Relaxed structures from a DFT study of Cl on S's site next to Se on S's site in MoS2 (P63/mmc); 2H polytype, at the measured lattice

They can include metastable forms, forms that only their symmetry keeps from distorting, and reference structures, such as a clean host or a free molecule. Many lattices were held, and may come from another functional. Learned potentials proposed many of the starting structures, and made any amorphous part.

A supercell with the defect (1 Cl, 40 Mo, 78 S and 1 Se atoms, charge +1), relaxed in r2SCAN:
120
Lattice="12.676 0 0 1.5845 -2.7444 -12.324 1.5845 13.7222 0" pbc="T T T"
Cl 3.163 -1.835 -10.845
S 6.349 -1.832 -10.804
S 9.503 -1.833 -10.805
S 12.655 -1.833 -10.803
S 4.758 0.926 -10.804
S 7.925 0.919 -10.808
S 11.081 0.919 -10.807
S 14.245 0.926 -10.803
S 3.162 3.647 -10.798
S 6.338 3.662 -10.803
S 9.505 3.663 -10.802
S 12.666 3.665 -10.801
S 4.748 6.387 -10.804
S 7.925 6.397 -10.801
S 11.086 6.407 -10.797
S 14.249 6.391 -10.799
S 3.155 9.126 -10.802
S 6.342 9.127 -10.802
S 9.5 9.15 -10.795
S 12.675 9.148 -10.795
Mo 4.786 -0.896 -9.251
Mo 7.925 -0.913 -9.252
Mo 11.08 -0.913 -9.252
Mo 6.34 1.833 -9.252
Mo 12.664 1.835 -9.251
Mo 1.541 -0.896 -9.25
Mo 3.163 1.815 -9.242
Mo 9.503 1.833 -9.248
Mo 4.75 4.563 -9.245
Mo 7.92 4.572 -9.244
Mo 11.085 4.577 -9.242
Mo 14.253 4.565 -9.243
Mo 3.161 7.302 -9.249
Mo 6.336 7.304 -9.25
Mo 9.501 7.319 -9.241
Mo 12.672 7.316 -9.241
Mo 4.748 10.014 -9.25
Mo 7.91 10.065 -9.241
Mo 11.087 10.065 -9.242
Mo 14.263 10.064 -9.241
S 1.561 0.914 -7.69
S 4.767 0.914 -7.691
S 7.922 0.917 -7.693
S 11.082 0.917 -7.692
S 3.164 3.648 -7.689
S 6.337 3.656 -7.689
S 9.503 3.659 -7.687
S 12.666 3.658 -7.687
S 4.749 6.391 -7.691
S 7.919 6.399 -7.687
S 11.086 6.406 -7.685
S 14.255 6.394 -7.687
S 3.171 9.126 -7.69
S 6.326 9.127 -7.69
S 12.675 9.15 -7.687
S 9.499 9.152 -7.687
S 7.928 11.906 -7.691
S 11.087 11.897 -7.69
S 14.245 11.905 -7.69
Se 4.749 11.889 -7.57
S 1.581 -0.917 -4.631
S 4.756 -0.917 -4.631
S 7.922 -0.918 -4.634
S 11.09 -0.919 -4.635
S 3.169 1.827 -4.636
S 6.338 1.827 -4.635
S 9.506 1.826 -4.636
S 12.674 1.827 -4.636
S 1.584 4.572 -4.637
S 4.753 4.572 -4.636
S 7.922 4.571 -4.636
S 11.091 4.572 -4.637
S 3.168 7.316 -4.635
S 6.338 7.316 -4.635
S 9.507 7.316 -4.636
S 12.676 7.316 -4.636
S 4.753 10.057 -4.631
S 7.922 10.06 -4.635
S 11.091 10.06 -4.635
S 14.26 10.06 -4.635
Mo 1.584 0.914 -3.081
Mo 4.754 0.913 -3.079
Mo 7.922 0.912 -3.08
Mo 11.09 0.912 -3.081
Mo 3.168 3.658 -3.082
Mo 6.338 3.657 -3.081
Mo 9.507 3.657 -3.082
Mo 12.675 3.658 -3.082
Mo 1.584 6.401 -3.081
Mo 4.753 6.402 -3.081
Mo 7.923 6.401 -3.081
Mo 11.091 6.401 -3.082
Mo 3.167 9.145 -3.079
Mo 6.339 9.145 -3.079
Mo 9.507 9.145 -3.081
Mo 12.675 9.145 -3.081
Mo 4.754 11.89 -3.079
Mo 7.923 11.889 -3.078
Mo 11.091 11.89 -3.08
Mo 14.258 11.889 -3.079
S 3.169 1.829 -1.527
S 6.338 1.828 -1.526
S 9.506 1.828 -1.527
S 12.674 1.829 -1.528
S 1.584 4.572 -1.527
S 4.753 4.572 -1.527
S 7.922 4.572 -1.527
S 11.091 4.573 -1.527
S 3.168 7.315 -1.526
S 6.338 7.315 -1.526
S 9.507 7.316 -1.527
S 12.675 7.316 -1.527
S 1.582 10.06 -1.525
S 4.753 10.06 -1.525
S 7.923 10.06 -1.524
S 11.091 10.06 -1.526
S 3.168 12.805 -1.526
S 6.338 12.805 -1.525
S 9.507 12.805 -1.525
S 12.674 12.805 -1.525
